formula & symmetry & system & functional & step in an electron's potential energy across the fault (going towards the cation face) [eV] \\
\hline
SiC & F-43m & extrinsic stacking fault on (111) & HSE06 on r2SCAN geometries & 0.257 \\